Crystal; System; Method; Remark; Result
bare (0001) face of ruthenium; "bis(ethylcyclopentadienyl)ruthenium adsorbed on a full inhibitor layer of (dimethylamino)dimethyl(octyl)silane (bound by SiMe2(nOct)(NMe2) → SiC12H28N* + ½ H2; 1.9 per nm²), at a gas pressure of 10 Pa, in a 1.57 nm² simulation cell"; transition-state theory on r2SCAN+rVV10; "not checked against measurements; the inhibitors move aside, over an unknown barrier; with estimated vibrations"; log10 of the equilibrium fractional coverage by the intact molecule, ignoring reactions (250 °C) -5.1
clean tungsten-terminated WC(0001); reaction Ru(dmbd)(CO)3 → Ru(dmbd)(CO)2* + CO* (Ru(dmbd)(CO)3 = tricarbonyl(2,3-dimethylbutadiene)ruthenium), at a gas pressure of 10 Pa, in a 0.88 nm² simulation cell; transition-state theory on optB88-vdW//r2SCAN+rVV10; "r2SCAN+rVV10 missed its lab check on sticking probabilities; a lower path may exist; other bonds change too"; log10 of the rate constant of the reaction from the adsorbed state in s⁻¹ (250 °C) 6.7
amorphous SiO2 with 4.1 OH per nm²; "reaction O-H* + HfCl4 → O-HfCl3* + HCl at a full inhibitor layer of octylphosphonic acid (bound by OctPO3H2 + OH* → PC8H18O3* + H2O; 4.1 per nm²), less one molecule per cell,, 1.45 nm² cell"; rev-vdW-DF2//r2SCAN+rVV10; "not checked against measurements; one patch of a glass that a learned potential made; the reference layer relaxed to a lower form; the slab has a lower form; the top may be a constrained point on the way into the layer"; "transition-state energy (relative to the separated reactants) -0.18 eV; shift of the transition-state energy by the inhibitor (inhibited less uninhibited surface, each at its best site) 0.29 eV"
bare (0001) face of cobalt; "reaction [C4H10O3P]* + HfCl4 → Cl* + [C4H10O3P]HfCl3* at a full inhibitor layer of butylphosphonic acid (bound by BuPO3H2 → PC4H10O3* + ½ H2; 5.4 per nm²), less one molecule per cell,, cell footprint 1.47 nm²"; optB88-vdW//r2SCAN+rVV10; "not checked against measurements; the top may be a constrained point on the way into the layer"; transition-state energy (relative to the separated reactants) 0.05 eV
bare W(110); "reaction [C5H7O2]* + WF6 → F* + [C5H7O2]WF5* at a full inhibitor layer of acetylacetone (enol) (bound by Hacac → C5H7O2* + ½ H2; 2.7 per nm²), 1.48 nm² cell, gas at 10 Pa"; transition-state theory on r2SCAN+rVV10; "not checked against measurements; with estimated vibrations"; log10 of the reverse rate constant in s⁻¹ (400 °C) 6.2
amorphous HfO2 surface with 6.7 F atoms per nm²; reaction Mo(CO)6 → Mo(CO)5* + CO, cell footprint 1.19 nm²; rev-vdW-DF2//r2SCAN+rVV10; "not checked against measurements; one patch of a glass that a learned potential made; the slab has a lower form"; "reaction energy (from the separated reactants to the adsorbed products) 0.40 eV; reaction energy (from the separated reactants to the separated products) 0.74 eV; reaction energy (from the separated reactants to the separated products, with the surface annealed) 0.64 eV; desorption energy of the gaseous product 0.34 eV"
bare (111) face of copper; "reaction [C4H3S]* + Ru(tmm)(CO)3 → [C4H3S]Ru(tmm)(CO)2* + CO (Ru(tmm)(CO)3 = tricarbonyl(trimethylenemethane)ruthenium) at a full inhibitor layer of thiophene (bound by thiophene → C4H3S* + ½ H2; 4.7 per nm²), at a gas pressure of 10 Pa, in a 1.48 nm² simulation cell"; transition-state theory on r2SCAN+rVV10; "not checked against measurements; a higher saddle may lie on the way; from a constrained structure, not a true saddle; other bonds change too; the constraint may raise the top; with estimated vibrations"; "Arrhenius activation energy of the reaction from the adsorbed state (250 °C) 2.25 eV; log10 of the prefactor of the reaction from the adsorbed state in s⁻¹ (250 °C) 12.6; log10 of the rate constant of the reaction from the adsorbed state in s⁻¹ (250 °C) -9.1; log10 of the reaction probability per collision (250 °C) -22.0"
distorted bare cubic TaN(100) surface; butanethiol adsorbed, at a gas pressure of 10 Pa, in a 1.54 nm² simulation cell; transition-state theory on r2SCAN+rVV10; "not checked against measurements; a structure isn't fully relaxed; the ideal slab's distortion is peculiar to this cell"; log10 of the equilibrium fractional coverage by the intact molecule, ignoring reactions (250 °C) -1.1
clean TiN (100) facet; "reaction [C8H18O3P]* + Mo(CO)6 → [C8H18O3P]Mo(CO)5* + CO at a full inhibitor layer of octylphosphonic acid (bound by OctPO3H2 → PC8H18O3* + ½ H2; 5.0 per nm²), cell footprint 1.78 nm²"; optB88-vdW//r2SCAN+rVV10; "not checked against measurements; from a constrained structure, not a true saddle"; "transition-state energy (relative to the separated reactants) 3.40 eV; activation barrier (from the adsorbed state) 3.97 eV"
Si0.5Ge0.5(100)-(2×1), with one H on each dimer atom; reaction Ge-H* + GeCl4 → Ge-Cl* + GeHCl3, 1.22 nm² cell, gas at 10 Pa; transition-state theory on HSE06-D3(BJ)//r2SCAN+rVV10; "r2SCAN+rVV10 missed its lab check on sticking probabilities; a lower path may exist; one random arrangement of the alloy"; "Arrhenius activation energy of the reaction from the adsorbed state (250 °C) 1.18 eV; log10 of the rate constant of the reaction from the adsorbed state in s⁻¹ (250 °C) 1.0; log10 of the reverse rate constant in s⁻¹ (250 °C) -1.3; log10 of the reaction probability per collision (250 °C) -10.8"
amorphous WO3 with 4.1 OH per nm² (a model of tungsten's native oxide), carrying the product of O-H* + Ru(dmpd)2 → O-Ru(dmpd)* + Hdmpd; H2 adsorbed, cell footprint 1.46 nm²; r2SCAN+rVV10; "one patch of a glass that a learned potential made; the precursor's own reaction is doubtful"; "change in the cell's dipole moment on adsorption (positive if its positive end points outward) 0.03 e Å; zero-point correction to the adsorption energy 0.17 eV; harmonic entropy of adsorption (250 °C, 1 bar) -126 J/(mol K)"
(0001) facet of wurtzite-type ZnO bearing 5.6 bridging hydroxyl (OH) groups per square nanometer; "MoO2Cl2 adsorbed on a full inhibitor layer of (dimethylamino)trimethylsilane (bound by SiMe3(NMe2) + H* → SiC3H9* + C2H7N; 2.8 per nm²), at a gas pressure of 10 Pa, in a 1.44 nm² simulation cell"; transition-state theory on r2SCAN+rVV10; "not checked against measurements; the polar slab has an unscreened field; with estimated vibrations"; log10 of the equilibrium fractional coverage by the intact molecule, ignoring reactions (400 °C) -11.3
pristine NiSi(010) in the Pnma setting, where b is the smallest lattice parameter; "MoO2Cl2 adsorbed on a full inhibitor layer of aniline (bound by aniline → C6H6N* + H*; 2.7 per nm²), cell footprint 1.13 nm²"; transition-state theory on optB88-vdW//r2SCAN+rVV10; "not checked against measurements; the slab has a lower form; with estimated vibrations"; "Arrhenius activation energy of molecular desorption (400 °C) 2.63 eV; log10 of the rate constant of molecular desorption in s⁻¹ (250 °C) -7.2; log10 of the rate constant of molecular desorption in s⁻¹ (400 °C) -1.5; log10 of the rate constant of molecular desorption in s⁻¹ (550 °C) 2.1"
amorphous TiO2 with 4.1 OH per nm², carrying the product of O-H* + Ru(acac)3 → O-Ru(acac)2* + Hacac; reaction Ru(acac)2* + H2 → RuH(acac)* + Hacac, cell footprint 1.46 nm²; optB88-vdW//r2SCAN+rVV10; "not checked against measurements; one patch of a glass that a learned potential made; the precursor's own reaction is doubtful"; "reaction energy (from the separated reactants to the adsorbed products) 0.90 eV; reaction energy (from the separated reactants to the separated products) 1.44 eV; desorption energy of the gaseous product 0.54 eV"
native oxide of molybdenum, modeled as amorphous MoO3 with 4.1 OH per nm²; "H2O adsorbed on a full inhibitor layer of bis(dimethylamino)dimethylsilane (bound by SiMe2(NMe2)2 + H* → SiC4H12N* + C2H7N; 2.0 per nm²), cell footprint 1.46 nm²"; r2SCAN+rVV10; one patch of a glass that a learned potential made; "shortest distance from the molecule's O to the surface's Mo 2.36 Å; shortest distance from the molecule's H to the surface's O 1.86 Å; net Bader charge of the adsorbed molecule 0.04 e"
β-Si3N4(0001) with 6.0 OH and 6.0 NH per nm², carrying the product of O-H* + Mo(PhEt)2 → O-Mo(PhEt)(PhEt·H)*; reaction Mo(PhEt)(PhEt·H)* + H2 → MoH(PhEt)* + PhEt·H2, cell footprint 1.50 nm²; ωB97M-V//r2SCAN+rVV10; "not checked against measurements; the reference surface relaxed to a lower form; the slab has a lower form; the surface rearranged as it relaxed"; "reaction energy (from the separated reactants to the adsorbed products) 0.82 eV; reaction energy (from the separated reactants to the separated products) 0.92 eV; desorption energy of the gaseous product 0.10 eV"
Cu2O(100) with 5.6 bridging OH per nm² (a model of copper's native oxide); "reaction HfCl4 → HfCl4* (between the inhibitors) at a full inhibitor layer of 3-hexyne (bound by hexyne + H* → C6H11*; 2.8 per nm²), 1.43 nm² cell"; optB88-vdW//r2SCAN+rVV10; "not checked against measurements; a lower path may exist; the top may be a constrained point on the way into the layer"; "transition-state energy (relative to the separated reactants) -0.10 eV; activation barrier (from the adsorbed state) 0.97 eV"
amorphous Al2O3 film surface with an areal OH density of 7.2/nm²; "MoCl5 adsorbed on a full inhibitor layer of trimethoxy(phenyl)silane (bound by SiPh(OMe)3 + H* → SiC8H11O2* + CH4O; 1.8 per nm²), less one molecule per cell,, cell footprint 1.11 nm²"; optB88-vdW//r2SCAN+rVV10; "not checked against measurements; one patch of a glass that a learned potential made; the slab has a lower form"; molecular adsorption energy (negative if bound) -1.73 eV
bare (110) face of molybdenum; "MoO2Cl2 adsorbed on a full inhibitor layer of hexanethiol (bound by HexSH → C6H13S* + ½ H2; 5.9 per nm²), cell footprint 1.54 nm²"; r2SCAN+rVV10; "not checked against measurements; it binds more strongly between the inhibitors"; molecular adsorption energy (negative if bound) -0.69 eV
bare Ru(0001) versus hydroxylated rutile SnO2(110), with 4.7 terminal OH and 4.7 bridging OH per nm²; initial uptake of bis(cyclopentadienyl)ruthenium with no inhibitor, precursor pressure of 10 Pa; transition-state theory on rev-vdW-DF2//r2SCAN+rVV10 (no better than guessing on published processes); "this method missed its lab check on sticking probabilities; first steps on ideal surfaces, not a film's selectivity; this approach missed its lab check on selectivity; uptake on Ru(0001) may be too high"; "log10 of the uptake rate on Ru(0001) over that on SnO2 (150 °C) 21.3; log10 of the uptake rate on Ru(0001) over that on SnO2 (250 °C) 17.1; log10 of the uptake rate on Ru(0001) over that on SnO2 (350 °C) 14.3"
AlN(0001), with NH2 on three in four of the top Al atoms and NH3 on the rest; reaction N-H* + Si(nPr)(OMe)3 → N-Si(nPr)(OMe)2* + MeOH (Si(nPr)(OMe)3 = trimethoxy(propyl)silane), 1.00 nm² cell; HSE06-D3(BJ)//r2SCAN+rVV10; "r2SCAN+rVV10 missed its lab check on barriers; a higher saddle may lie on the way; an unconfirmed saddle; the polar slab has an unscreened field"; "activation barrier (from the adsorbed state) 2.10 eV; transition-state energy (relative to the separated reactants) 1.29 eV"